Calculated properties

HSE06 predicts that HfPtCuIn in F-43m has a volume of 16.9 Å³ per atom.
r²SCAN+SOC predicts that Rb2TiWN4 in I-4, #82 has a theoretical smallest direct gap of 2.141 eV.
LDA predicts that C10Cl4N4S4 in P21/c, #14 (remark: doubtful) has a mean electron effective mass of 4.44 electron masses.
rVV10 predicts that WGe in P4/nmm has a volume of 16.0 Å³ per atom.
rev-vdW-DF2 predicts that OsHBr2Cl4 in C2/m, #12 ((100) plane strained biaxially by -3%, remaining dimensions unchanged) has a largest spin moment on one atom of 1.819 μB, an energy relative to the unstrained cell of 6.375 meV/atom and a mean in-plane stress, positive in tension of -1.358 GPa.
HSE06 predicts that TaZnAl2 in I-4m2, #119 has a formation energy of -0.22 eV per atom.
PBEsol predicts that Ti4RuCo4Ni in P4/mmm (+0.75% biaxial strain in the (001) plane) has a volume of 12.5 Å³ per atom.
LDA gives C8H18N2Te4 in C2/m, #12 ((100) plane strained biaxially by -0.75%) a theoretical smallest direct gap of 1.100 eV.
PBEsol predicts that ZnMn2CrO6 in R3, #146 has a volume of 9.5 Å³ per atom.
rev-vdW-DF2 predicts that HfZrSe2Te2 in P-3m1, #164 (lattice fixed to that of HfTiSe2Te2) (remark: doubtful) has a density of states within about 0.2 eV of the Fermi level of 0.296 states/eV per atom.
PBEsol+SOC predicts that V2Pd3Pt3 in Pmmm, #47 has a net magnetic moment of 0.09 μB per atom.
WC gives Cd3ZnS2Te2 in Pmm2, #25 a theoretical band gap of 0.45 eV.
SevenNet-0 (machine-learned potential) predicts that Hg7S3Te4 in R3m, #160 has a volume of 32.6 Å³ per atom.
PBEsol predicts that NbCo6Al5 in Cmmm has a net magnetic moment of 0.17 μB per atom.
r²SCAN gives AuIn4 in I41/a (on the lattice of AuSn4) a density of states within about 0.2 eV of the Fermi level of 0.418 states/eV per atom.
PBEsol predicts that RbAu3S2 in C2/m, #12 has a formation energy of -0.28 eV per atom.
PBEsol gives Sc2GeSe4 in Fd-3m, #227 a hole mass (harmonic mean over directions) of 0.330 m_e, a shear modulus (Hill average) of 10.00 GPa, a Young's modulus (Hill average) of 28.29 GPa, an elastic constant C11 of 68.37 GPa and an elastic constant C12 of 48.11 GPa.
HSE06+D3(BJ) predicts that C24H12Cl4N4O2S8 in P-1, #2 (at a pressure of 0.5 GPa) has a density of states within about 0.4 eV of the Fermi level of 0.061 states/eV per atom.
PET-OMat-S (machine-learned potential) predicts that NiGe2 in C2/m, #12 (remark: without LO-TO splitting) has a highest zone-center phonon frequency of 258 cm⁻¹.
HSE06 predicts that WTiSi2C4 in P3m1, #156 (ordering with P3m1 symmetry, 20% of pairs unlike) (remark: doubtful: the average over energy may be far from the value at the Fermi level itself, and can even change the other way) has a density of states within about 0.4 eV of the Fermi level of 0.211 states/eV per atom.
r²SCAN predicts that Ga6AlAs6Sb in R3m, #160 has a formation energy of -0.43 eV per atom.
PBEsol+D3(BJ) gives CdGe2O5 in P-1 (remark: doubtful: it includes the strain energy of another functional's geometry) a formation energy of -1.62 eV per atom.
PBEsol predicts that Co2NiO3 in P-3m1, #164 (remark: not the ground state; doubtful) has a net magnetic moment of 0.96 μB per atom.
r²SCAN gives BaCaMg4As4 in Cmmm, #65 an onset of strong absorption (10 per μm) of 2.224 eV, a reflectance at 589 nm of 36.09 %, a refractive index at 589 nm of 3.990, an extinction coefficient at 589 nm of 0.273, a refractive index at 193 nm of 1.229 and an extinction coefficient at 193 nm of 2.196.